DFT results

| Compound | Case | Theory | Remark | Result |
|---|---|---|---|---|
| amorphous SiO2 with 4.1 OH per nm² | reaction O-H* + HfCp(NMe2)3 → O-Hf(C5H5)(NMe2)2* + HNMe2 (HfCp(NMe2)3 = (cyclopentadienyl)tris(dimethylamido)hafnium) at a full inhibitor layer of butanoic acid (bound by nPrCOOH + OH* → C4H7O2* + H2O; 3.4 per nm²), less one molecule per cell,, 1.45 nm² cell | optB88-vdW//r²SCAN+rVV10 | not checked against measurements; one patch of a glass that a learned potential made; the slab has a lower form | ΔE, separated reactants → adsorbed products -2.45 eV |
| elementary step IrCl(CO)* + * → IrCl* + CO* on Ir(111) | - | r²SCAN+rVV10//rev-vdW-DF2 | this method puts whole depositions too far uphill | reaction energy with each species adsorbed separately -0.27 eV |
| WOCl4* + BH2* → WOCl3* + BH2Cl* on W(110) | - | r²SCAN+rVV10//rev-vdW-DF2 | this method puts whole depositions too far uphill | reaction energy with each species adsorbed separately -0.30 eV |
| elementary step Mo(CO)(NO)* + * → Mo(CO)* + NO* on Mo(110) | - | rev-vdW-DF2 | this method puts whole depositions too far uphill | reaction energy with each species adsorbed separately 0.44 eV |
| reaction Sc(CH3CH(CH2)CH3)Cp2* + H* → ScCp2* + CH3CH(CH3)CH3* on Al/Sc-terminated Al3Sc(111) | - | rev-vdW-DF2 | this method puts whole depositions too far uphill; a pose with a barely broken bond is lower | reaction energy with each species adsorbed separately -0.81 eV |
| transfer of the cyclo-C(CH2)CHCHCHCH ligand from the Ru adatom of Ru(cyclo-C(CH2)CHCHCHCH)* to the Ru(0001) surface | - | r²SCAN+rVV10//rev-vdW-DF2 | this method puts whole depositions too far uphill | reaction energy with each species adsorbed separately -0.44 eV |
| CHNH2* dissociation to CNH2* + H* over the hexagonal MoSi2(10-11) surface with Si termination | - | r²SCAN+rVV10//rev-vdW-DF2 | not checked against measurements | reaction energy with each species adsorbed separately 0.06 eV |
| the reaction TiCl* → Ti* + Cl* on N/Ti-terminated TiN(100) | - | rev-vdW-DF2 | this method puts whole depositions too far uphill | reaction energy with each species adsorbed separately 1.01 eV |
| reaction Rh(EtCp)(CO)* → Rh(CO)* + (EtCp)* on Rh(111) | - | optB88-vdW//rev-vdW-DF2 | this method puts whole depositions too far uphill | reaction energy with each species adsorbed separately 0.06 eV |
| a-HfO2 (6.7 OH/nm²) | reaction C4H9S* + H2O → BuSH + OH* at a full inhibitor layer of butanethiol (bound by BuSH + OH* → C4H9S* + H2O; 3.3 per nm²), slab cell with a surface area of 1.19 nm² | r²SCAN+rVV10 | this method missed its lab check on layers' densities and losses; one patch of a glass that a learned potential made | overall reaction energy, separated reactants to separated products 0.19 eV |
| reaction Mo((CH3)3CNH2)((CH3)3CN)(NH2)* → Mo((CH3)3CN)(NH2)* + (CH3)3CNH2* on Mo/N-terminated β-Mo2N(001) | - | r²SCAN+rVV10//rev-vdW-DF2 | this method puts whole depositions too far uphill; the program warned about an electronic state | reaction energy with each species adsorbed separately -0.55 eV |
| MoF6* → MoF5* + F* on the Si-terminated Mo3Si(110) surface | - | r²SCAN+rVV10//rev-vdW-DF2 | this method puts whole depositions too far uphill | reaction energy with each species adsorbed separately -1.10 eV |
| Si(100)-(2×1), with one H on each dimer atom | reaction Si-H* + MoOCl4 → Si-MoOCl3* + HCl (ligand exchange on a hydrogen-ended surface), 1.18 nm² cell | HSE06-D3(BJ)//r²SCAN+rVV10 | not checked against measurements | reaction energy ΔE, separated reactants → separated products -0.42 eV; best-site reaction energy including product desorption, from separated reactants to separated products (best of the sites found) -0.39 eV; E(adsorbed products) − E(separated reactants), before desorption -0.54 eV; desorption energy of the gaseous product 0.12 eV |
| reaction AlH2(acac)* → AlH(acac)* + H* on Al/Ir-terminated IrAl(110) | acac: acetylacetonate | r²SCAN+rVV10//rev-vdW-DF2 | this method puts whole depositions too far uphill; a bond is so stretched that an adsorbate may be little more than its pieces | reaction energy with each species adsorbed separately -0.13 eV |
| (2×1)-reconstructed Si(001) with one substitutional P opposite the first atom in the same dimer and H coverage outside the active site | reaction Cl* + H* → HCl(g) (recombinative desorption) at neighbouring atoms of two dimers in one row (Si-Cl and Si-H), no H bonded to P, surface unit cell of 2.36 nm² | HSE06-D3(BJ)//r²SCAN+rVV10 | not checked against measurements | reaction energy including product desorption 3.21 eV |
| loss of Cl from Al(CH3CH(CH2)CH3)Cl* forming Al(CH3CH(CH2)CH3)* and Cl* over RuAl(100) (Al-terminated) | - | rev-vdW-DF2 | this method puts whole depositions too far uphill | reaction energy with each species adsorbed separately 0.46 eV |